Computed values

Q: What does HSE06 on r2SCAN geometries give for an O atom (bonded to 1 In and 2 Ga; 2.73 Å from the defect) at an O vacancy holding two H (charge +2; as one H on metal and a hydroxyl; the missing O was bonded to 2 In and 2 Ga; nearest metals Ga at 1.7 Å, In at 2.3 Å, In at 2.4 Å, Ga at 2.6 Å and In at 3.5 Å) in amorphous In-Ga-Zn-O (In:Ga:Zn = 3:2:1) (remark: such values missed their lab check; a learned potential made the glass)?
A: The quadrupole coupling C_Q of ¹⁷O is 4.50 MHz.